DFT results

According to r2SCAN on r2SCAN+rVV10 geometries, a surface Cu atom (bonded to H and O; 0.8 Å below the adsorbate-free surface's top heavy atom) beside reacted SiH3(NiPr2) (split into C6H16NSi (on Cu and O) and H (on Cu)) on bare Cu2O (111) substrate (surface coverage 0.81 nm⁻²) (remark: another termination may be more stable; the surface is metastable, as it has a lower form; includes a rearrangement of the slab; other products may be lower) has a ground-state Bader charge of Cu of 0.36 e and a Bader charge of Cu with the core hole (hole charge included) of 0.88 e.

According to r2SCAN on r2SCAN+rVV10 geometries, a surface Cu atom (bonded to 9 Cu, and to N of the adsorbate; 0.2 Å above the adsorbate-free surface's top heavy atom) beside intact adsorbed Ge(NMe2)4 on adsorbate-free Cu(111) (surface coverage 1.14 nm⁻²) has a ground-state Bader charge of Cu of 0.13 e and a Bader charge of Cu with the core hole (hole charge included) of 0.62 e.